Calculations on Ba2CrSbO6 (Fm-3m) with r²SCAN+U and HSE06 yield a band center of the strongest IR absorption of 286 cm^-1, a band strength A of the most intense IR absorption of 5183 km/mol, a sum of infrared (IR) band intensities of 9632 km/mol and a maximum polar LO phonon wavenumber of 711 cm^-1.
Calculations on CaY2Te2Se2 (P2/m, monoclinic) with r²SCAN+rVV10 yield a vibrational Helmholtz free energy at 50 K of 23 meV atom⁻¹, a vibrational Helmholtz free energy at 100 K of 18 meV atom⁻¹, a vibrational Helmholtz free energy at 200 K of -6 meV atom⁻¹, a vibrational Helmholtz free energy at 298 K of -41 meV atom⁻¹, a vibrational Helmholtz free energy at 600 K of -194 meV atom⁻¹ and a vibrational Helmholtz free energy at 1000 K of -456 meV atom⁻¹.
Calculations on CrVO4-type thallium(III) phosphate with r²SCAN + SOC yield a thermopower S (undoped, T = 900 K) of -610 μV/K.
With r²SCAN + SOC, we obtain for CB electrons in BiZnO3 (R3, rhombohedral) (remark: The undoped crystal's own electrons and holes change the coefficient by 10 μV/K or more up to 10¹⁸ per cm³ at 600 K and up to 10¹⁹ at 900 K, and the second set's often at heavier doping and lower temperature too. Those values hang on the gap, and on giving electrons and holes the same relaxation time. r2SCAN usually makes a gap too narrow. HSE06 gives these bands a gap of 1.46 eV) a thermopower at room temperature for a doping level of 1e+18 cm⁻³ of -518 μV/K, a thermopower at room temperature for a doping level of 1e+19 cm⁻³ of -322 μV/K, a thermopower at room temperature for a doping level of 1e+20 cm⁻³ of -145 μV/K and a thermopower at room temperature for a doping level of 1e+21 cm⁻³ of -42 μV/K.